{"compound": "cubic magnesium silicide", "method": "r2SCAN meta-GGA", "a-axis lattice constant [angstrom]": 6.328, "density [g/cm^3]": 2.010, "mean NN distance [angstrom]": 2.740, "mean interatomic distance between magnesium and its 4 nearest neighbouring atoms [angstrom]": 2.740, "expt.": "a = 6.39 Å (fluorite, X-ray powder diffraction), density 2 g/cm³ (300 K, X-ray)"}
{"compound": "RuRhAlSi", "space_group": "F-43m", "system": "neutral Ru on the Al site (RuAl), 32 atoms per supercell, pure elements as reference", "method": "DFT (PBEsol)", "E_f [eV]": 3.47}
{"compound": "PuPt", "space_group": "Cmcm", "system": "neutral Pu on the Pt site (PuPt), 24 atoms/cell", "method": "DFT-LDA", "DOS within ~0.4 eV of E_F [states/eV per atom]": 3.336, "spin polarization near the Fermi level [%]": 81.58, "total magnetic moment per cell [Bohr magnetons]": 70.22, "largest local spin magnetic moment μ_spin [Bohr magnetons]": 5.123}
{"compound": "SiO2", "space_group": "C2", "system": "V substituting for Si (site 4 of 4), 25% V", "method": "DFT-LDA", "total magnetic moment per cell [Bohr magnetons]": 1, "largest local spin magnetic moment μ_spin [Bohr magnetons]": 0.889}
{"compound": "In3GaS4Te2", "space_group": "Cm", "system": "neutral Te on the S site (TeS) (site 2 of 4), 30 atoms per supercell, pure elements as reference", "method": "HSE06 hybrid DFT", "remark": "doubtful: it includes the strain energy of another functional's geometry", "E_f [eV]": 0.49}
{"compound": "FePd6Au5", "space_group": "Cmmm", "method": "HSE06 hybrid DFT", "net magnetization [μB per atom]": 0.38}
{"compound": "delta-tungsten mononitride", "space_group": "P-6m2", "system": "B incorporated on the N sublattice (BN), 1 of 18 replaced", "method": "HSE12s", "remark": "doubtful: the cell isn't fully relaxed", "DOS within ~0.4 eV of E_F [states/eV per atom]": 0.393}
{"compound": "LaCe3In2Ge4", "space_group": "Amm2", "method": "PBEsol+SOC", "DOS within ~0.4 eV of E_F [states/eV per atom]": 2.424, "largest local spin magnetic moment μ_spin [Bohr magnetons]": 0.565, "maximum absolute site-resolved orbital moment m_orb [Bohr magnetons]": 0.654, "mixing energy relative to La2InGe2 and Ce2InGe2 in the P4/mbm structure [meV atom⁻¹]": 3.684}
{"compound": "dihafnium nitride", "space_group": "P-3m1", "method": "r2SCAN meta-GGA", "DOS within ~0.4 eV of E_F [states/eV per atom]": 0.597, "arithmetic mean of the Voigt and Reuss shear moduli [GPa]": 112.4, "Young's modulus (Voigt–Reuss–Hill average) [GPa]": 281.6, "c11 [GPa]": 375.2, "c12 [GPa]": 76.32, "c13 [GPa]": 108.0}
{"compound": "CdHg4As2I4", "space_group": "P2_1", "system": "neutral As-site vacancy (VAs) (site 1 of 2), 44 atoms per supercell, pure elements as reference", "method": "MS1", "remark": "doubtful: it includes the strain energy of another functional's geometry", "E_f [eV]": 1.87}
{"compound": "Y5Cu4Ga", "space_group": "P4/mmm", "system": "Si substituting for Ga, 1 in 4", "method": "r2SCAN meta-GGA", "a-axis lattice constant [angstrom]": 3.477, "cell length c [angstrom]": 17.47, "average of the 8 shortest interatomic distances from the doping site [angstrom]": 3.045, "change in cell volume per atom [%]": -0.311}
{"compound": "Y3Cu2", "space_group": "Cmmm", "method": "r2SCAN meta-GGA", "DOS within ~0.2 eV of E_F [states/eV per atom]": 0.875}